Computed values

orthorhombic gersdorffite (NiAsS), (010) surface plane, film thickness 11.2 Å by DFT (PBEsol) (remark: doubtful: a label or description may not fit the structure that was computed) → γ_surf 0.8 J/m²